DFT results

Q: What does HSE give for BeTe (P4_2/mnm, no. 136)?
A: The calculated energy gap is 2.63 eV.
In experiments on BeTe (F-43m), the band gap is 2.8 eV.

Task: estimate the GGA-PBEsol result for ordered Ba0.5Ca0.5Pd2Zn2 (Cmmm, no. 65).
Answer: calculated energy gap 0.00 eV

Task: estimate the MGGAC result for Au2CdSiSe2Te2 (Fmm2, no. 42).
Answer: calculated energy gap 0.47 eV

Task: estimate the HSE06+D3 result for C3FN (P21/m).
Answer: calculated energy gap 6.00 eV

Task: estimate the TASK result for Be4SO3 (Amm2, no. 38) (under biaxial strain of -1% in the (001) plane).
Answer: calculated energy gap 4.54 eV

Task: estimate the HSE result for BeGaAlSe4 (I-4, no. 82) (under biaxial strain of +1.6% in the (001) plane, other dimensions fixed).
Answer: calculated energy gap 2.63 eV

Task: estimate the HSE result for BaCN2 (R-3m, no. 166).
Answer: calculated energy gap 4.04 eV

Q: What does GGA-PBEsol give for Mg3Cd3S4Se2 (P4mm, no. 99)?
A: The calculated energy gap is 0.52 eV.

Task: estimate the HSE12s result for Ta2Nb7 (C2/m, no. 12).
Answer: calculated energy gap 0.00 eV

Task: estimate the HSE result for WMoN (P4/nmm, no. 129) (lattice parameters set to VMoN values).
Answer: calculated energy gap 0.00 eV

Task: estimate the GGA-PBEsol result for AgGaSi5 (P4/mmm) (on the lattice of AgGaAl5).
Answer: calculated energy gap 0.00 eV

Q: What does r²SCAN give for IrPtAl2 (Pmmm, no. 47)?
A: The calculated energy gap is 0.00 eV.

Q: What does MVS give for Ti6O (P-31m, no. 162)?
A: The calculated energy gap is 0.00 eV.

Q: What does DSH give for Mg3PBr3 (Pm-3m)?
A: The calculated energy gap is 2.91 eV.

Task: estimate the r²SCAN result for Hf3NbCN3 (Pmmm, no. 47).
Answer: calculated energy gap 0.00 eV

Task: estimate the HISS result for MgHfPd2 (Cmmm, no. 65).
Answer: calculated energy gap 0.00 eV

Q: What does r²SCAN give for BaGaH5 (P2_1, no. 4)?
A: The calculated energy gap is 3.59 eV.

Task: estimate the HSE result for In5P4Sb (Cm) (+1% uniaxial strain along [100]).
Answer: calculated energy gap 0.68 eV

Q: What does TM give for CaPd2Ga3 (P6/mmm)?
A: The calculated energy gap is 0.00 eV.

Task: estimate the M06-SX result for Ga3Al3Te2SeS3 (P31m, no. 157).
Answer: calculated energy gap 2.06 eV

Task: estimate the HISS result for Rh2NiZn4 (I4/mmm, no. 139).
Answer: calculated energy gap 0.00 eV

Q: What does GGA-PBEsol give for IrRh5Ni3 (P31m, no. 157) (lattice parameters set to Co5IrNi3 values)?
A: The calculated energy gap is 0.00 eV.

Task: estimate the GGA-PBEsol result for β-Si3N4 (P63/m) (+2.25% shear strain between [0001] and [1-100]).
Answer: calculated energy gap 4.19 eV
In experiments on unstrained Si3N4 (amorphous), the band gap is 5.0 eV (approximate value).

Task: estimate the PBEsol+DMFT result for Al4RhNi (I422, no. 97).
Answer: calculated energy gap 0.00 eV